crystal; symmetry; case; functional; remark; result
amorphous In-Zn-O with In:Zn = 1:2; -; "O atom (bonded to 1 In and 2 Zn; 3.86 Å from the defect) at interstitial H (charge -1; as a hydroxyl; nearest metals Zn at 2.3 Å, In at 2.4 Å, Zn at 2.5 Å, Zn at 2.6 Å and In at 3.1 Å)"; r²SCAN; "such values missed their lab check; a learned potential made the glass; it may ionize in a larger cell; metals trap two of the electrons, and in HSE06 such forms are almost never as stable as charge +1; includes a lasting rearrangement of the glass"; "¹⁷O quadrupole coupling C_Q (eQV_zz/h) 4.10 MHz; η_Q 0.58"
indium gallium zinc oxide; No. 10; defect pair of a Si atom occupying a Ga lattice site and the In vacancy (SiGa–VIn), with its cations ordered, on the In site with 6 O neighbours at a mean 2.19 Å, net spin 2 μB at charge +2 and 1 μB at charge +1; HISS + one-dimensional multiphonon theory with HSE06 coupling; "the same atoms are lower as another defect; such values missed their lab check badly, and real capture can be far faster"; σ_p(T = 300 K) for direct multiphonon capture of a hole at a defect of charge +1 1.6e-18 cm²